Simulation summary

an antiparallel PtSe2 homobilayer with an interlayer registry midway between AbC AcB and AbC BaC (stacking read from the bottom up, capitals denote anions, perpendicular displacement field D/ε0, positive from bottom to top, ions clamped) was studied in DFT (LDA) (remark: not checked against measurements), where its E − E(AbC AcB) at -2 V/nm equals 35.25 meV per unit cell, its E − E(AbC AcB) at -1 V/nm equals 36.07 meV per unit cell, its E − E(AbC AcB) at -0.4 V/nm equals 36.52 meV per unit cell, its E − E(AbC AcB) at 0 V/nm equals 36.81 meV per unit cell, its E − E(AbC AcB) at 0.4 V/nm equals 37.09 meV per unit cell and its E − E(AbC AcB) at 1 V/nm equals 37.49 meV per unit cell.

Within rev-vdW-DF2, an antiparallel HfSe2 homobilayer with an interlayer registry midway between AbC AcB and AbC BaC (stacking read from the bottom up, capitals denote anions, perpendicular displacement field D/ε0, positive from bottom to top, ions clamped) (remark: not checked against measurements) is found to have an E − E(AbC AcB) at -2 V/nm of 11.92 meV per unit cell, an E − E(AbC AcB) at -1 V/nm of 12.53 meV per unit cell, an E − E(AbC AcB) at -0.4 V/nm of 12.87 meV per unit cell, an E − E(AbC AcB) at 0 V/nm of 13.09 meV per unit cell, an E − E(AbC AcB) at 0.4 V/nm of 13.30 meV per unit cell and an E − E(AbC AcB) at 1 V/nm of 13.60 meV per unit cell.

an antiparallel SnS2 homobilayer with an interlayer registry midway between AbC AcB and AbC BaC (stacking read from the bottom up, capitals denote anions, perpendicular displacement field D/ε0, positive from bottom to top, ions clamped) was studied in r²SCAN+rVV10 (remark: not checked against measurements), where its E − E(AbC AcB) at -2 V/nm equals 16.31 meV per unit cell, its E − E(AbC AcB) at -1 V/nm equals 16.36 meV per unit cell, its E − E(AbC AcB) at -0.4 V/nm equals 16.39 meV per unit cell, its E − E(AbC AcB) at 0 V/nm equals 16.40 meV per unit cell, its E − E(AbC AcB) at 0.4 V/nm equals 16.42 meV per unit cell and its E − E(AbC AcB) at 1 V/nm equals 16.45 meV per unit cell.